Compound & Symmetry & Case & Theory & Result \\
\hline
GeSiTa & I4mm, No. 107 & -0.75% (001) biaxial strain & PBE & cell length a 3.318 angstrom; c 8.409 angstrom; ρ$_{calc}$ 10.10 g cm⁻³; nearest-neighbor distance averaged over all atoms 2.720 angstrom; smallest first-neighbour distance of tantalum 2.710 angstrom; largest Ta–ligand distance in the first coordination shell 2.848 angstrom \\
CrN$_3$Sr$_3$ & P6$_3$/m, No. 176 & at p = 5 GPa & SevenNet-l3i5 (machine-learned potential) & volume 18.3 Å³/atom \\
pyrochlore La$_2$O$_7$Zr$_2$ & - & under uniaxial strain of +1% in the [111] direction & PBEsol & average electron effective mass 0.97 m0 \\
ordered Ba$_{0.5}$Sr$_{0.5}$TiO$_3$ & Fm-3m, No. 225 & shear strain of +1.5% between the [110] and [001] directions & PBE & energy difference ΔE with respect to the unstrained lattice 1.026 meV/atom; shear stress 1.730 GPa \\